First-principles data

| Compound | Symmetry | System | Method | Remark | Result |
|---|---|---|---|---|---|
| PdSi | Pnma | free-standing 0.45 nm diameter [100] nanowire, 6-atom Pd3Si3 repeat unit | RPBE on rescaled r2SCAN geometries | not checked against measurements; partly reconstructed from the ideal cut | per-atom excess energy E_exc vs. bulk (0 K) 1.015 eV per atom; (E − E_bulk)/A at 0 K (A the nominal surface area) 1.21 J m-2 |
| Pd2Al3 | P-3m1 | free-standing 0.44 nm thick (10-10) film, 4 atomic layers, both faces Al-terminated | r2SCAN | not checked against measurements | excess energy with respect to bulk at 0 K with metallic aluminum as the reference for surplus atoms 0.644 eV per atom; E_excess/A_nominal at 0 K (surplus atoms vs. metallic Al) 1.42 J m-2 |
| Ta2N | P-3m1 | free-standing 1.15 nm diameter [2-1-10] nanowire, 24-atom Ta16N8 repeat unit | PBEsol on rescaled r2SCAN geometries | not checked against measurements | per-atom excess energy E_exc vs. bulk (0 K) 0.935 eV per atom; (E − E_bulk)/A at 0 K (A the nominal surface area) 3.26 J m-2 |
| TaC | Fm-3m | free-standing 0.64 nm thick (111) film, 5 atomic layers, both faces Ta-terminated | PBEsol on rescaled r2SCAN geometries | not checked against measurements | excess energy with respect to bulk at 0 K with metallic tantalum as the reference for surplus atoms 0.501 eV per atom; E_excess/A_nominal at 0 K (surplus atoms vs. metallic Ta) 2.35 J m-2 |
| Ni2Si | Pnma | free-standing 1.75 nm thick (001) film, 30 atomic layers, Ni termination top and bottom, bulk-truncated d_12(Ni–Si) = 0.64 Å | RPBE on rescaled r2SCAN geometries | not checked against measurements | per-atom excess energy E_exc vs. bulk (0 K) 0.138 eV per atom; (E − E_bulk)/A at 0 K (A the nominal surface area) 1.75 J m-2 |
| Co | Fm-3m | free-standing 2.94 nm thick (100) film, thickness of 17 atomic planes | RPBE on rescaled PBEsol geometries | not checked against measurements | per-atom excess energy E_exc vs. bulk (0 K) 0.101 eV per atom; (E − E_bulk)/A at 0 K (A the nominal surface area) 2.19 J m-2 |
| ScAl | Pm-3m | free-standing 4.06 nm thick (110) film, thickness of 17 atomic planes | PBEsol on rescaled r2SCAN geometries | not checked against measurements | per-atom excess energy E_exc vs. bulk (0 K) 0.084 eV per atom; (E − E_bulk)/A at 0 K (A the nominal surface area) 1.44 J m-2 |
| HfN | Fm-3m | free-standing 1.75 nm thick (110) film, thickness of 11 atomic planes | RPBE on rescaled r2SCAN geometries | not checked against measurements | per-atom excess energy E_exc vs. bulk (0 K) 0.198 eV per atom; (E − E_bulk)/A at 0 K (A the nominal surface area) 2.37 J m-2 |
| TiAl | P4/mmm | free-standing 1.71 nm diameter [110] nanowire, 4-atom-cell indexing, 40-atom axial period of stoichiometry Al20Ti20 | RPBE on rescaled r2SCAN geometries | not checked against measurements | per-atom excess energy E_exc vs. bulk (0 K) 0.433 eV per atom; (E − E_bulk)/A at 0 K (A the nominal surface area) 1.80 J m-2 |
| Al2Sc | Fd-3m | free-standing 1.53 nm thick (111) film, 13 atomic layers, Al termination top and bottom, bulk-truncated d_12(Al–Sc) = 1.64 Å | PBEsol on rescaled r2SCAN geometries | not checked against measurements | excess energy with respect to bulk at 0 K with metallic aluminum as the reference for surplus atoms 0.156 eV per atom; E_excess/A_nominal at 0 K (surplus atoms vs. metallic Al) 1.07 J m-2 |